Computed values

Formula & System & Theory & Remark & Result \\
\hline
amorphous oxide with a metal composition of In:Ga:Zn = 10:1:1 & O atom (bonded to 4 In; 3.14 Å from the defect) at an O vacancy (charge +2; the missing O was bonded to 4 In; nearest metals In at 2.3 Å, In at 2.4 Å, In at 2.4 Å, In at 2.8 Å and In at 3.4 Å) & r2SCAN meta-GGA & not checked against measurements; a learned potential made the glass; without the cell's charged background, about 0.2 eV higher per unit of positive charge; with the core hole its sign may differ & initial-state chemical shift of the O 1s binding energy from its mean in the defect-free film 0.51 eV; initial-state ΔBE(O 1s) vs. the same atom without the defect 0.11 eV \\
fluorine-covered α-cristobalite SiO2(101) at 4.9 F atoms/nm² & etch step (*O)3SiF + H(g) → (*O)2SiHF + *O• (H• breaking the Si-O back bond, from the Si side), periodic slab with a lateral area of 1.63 nm² & transition-state theory on HSE06-D3(BJ)//r2SCAN+rVV10 with a CCSD(T) cluster correction & this method missed its lab check on barriers; a lower path may exist; semilocal DFT tends to lower or remove radicals' barriers; the saddle may be that of another motion & log₁₀ of the barrier-crossing rate (s⁻¹ per free site) from the gas phase at 25 °C and 1 Torr -31.5; log₁₀ of the barrier-crossing rate (s⁻¹ per free site) from the gas phase at 250 °C and 1 Torr -15.8; log₁₀ of the barrier-crossing rate (s⁻¹ per free site) from the gas phase at 600 °C and 1 Torr -7.5 \\
antipolar Pbca HfO2 (010) slab in vacuum (6 cation layers) & indexed with a = 10.0 Å, b = 5.2 Å, c = 5.0 Å, coverage of 5 H2O per 50 Å² on each surface & r2SCAN+rVV10 & not checked against measurements & average metal–oxygen bond distance for surface O bonded to 3 cations 2.11 Å; average q_Bader of surface O bound to 3 cations -1.33 e; ⟨d_M–OH⟩ for 1-coordinate surface OH 2.09 Å; mean Bader charge q_B of surface OH ligands bound to 1 metal centre -0.69 e; mean surface M–(μ_2-OH) distance 2.14 Å; average Bader charge of surface OH bonded to 2 cations -0.67 e \\
the reaction SiF2CH3* → CH3* + SiF2* on Si-terminated C49-TiSi2(021) (axes a < c < b) & - & RPBE//rev-vdW-DF2 & not checked against measurements & ΔE_rxn (species adsorbed separately) -0.04 eV \\